Simulation summary

ScCrF5 in P21/c was studied in r2SCAN+U, where its conduction-band density-of-states effective mass equals 2.7 m₀, its electron effective density of states (Nc) at room temperature equals 1.1e+20 cm⁻³, its energy offset of the next same-spin conduction band equals 0.00 eV, its energy separation to the opposite-spin conduction band minimum equals 0.40 eV, its m<sub>h</sub>* equals 26 m₀ and its hole density-of-states effective mass equals 11 m₀.